{"formula": "Al3GaSr", "sg": "I4mm", "xc": "DFT-r2SCAN", "ħω_p (intraband, unscreened) [eV]": 4.18, "lowest principal unscreened plasma frequency [eV]": 2.55, "energy of the lowest plasmon mode [eV]": 13.10, "total solar absorptance of an opaque surface [%]": 41, "visible light transmittance of a 10 nm film [%]": 14, "width of the energy range where the principal components of Re ε differ in sign [eV]": 0.20}
{"formula": "HfK2Br6", "sg": "P21/c", "xc": "r²SCAN+rVV10", "size of the Hf NMR quadrupolar coupling CQ [MHz]": 165, "highest nuclear quadrupole resonance frequency of hafnium [MHz]": 33.8}